Calculated properties

Calculations on LiAlGe [P4/nmm] with DFT-r2SCAN yield a volumetric mass density of 3.24 g/cm3, an energy of cohesion of 3.29 eV atom⁻¹ and a Fermi-level density of states of 0.063 per eV per atom.

Calculations on Sn3LaSiP3S12 [No. 1] with DFT-r2SCAN yield a volumetric mass density of 3.49 g/cm3, a formation energy with respect to competing phases of 15 meV per atom and an energy of cohesion of 3.93 eV atom⁻¹.

With DFT-r2SCAN, we obtain for aragonite-type NdBO3 a volumetric mass density of 5.74 g/cm3 and a formation energy with respect to competing phases of -82 meV per atom.

Calculations on Li2MgNb4O8 [P2/m] with DFT-r2SCAN yield a volumetric mass density of 5.76 g/cm3, a formation energy with respect to competing phases of 30 meV per atom and an energy of cohesion of 6.20 eV atom⁻¹.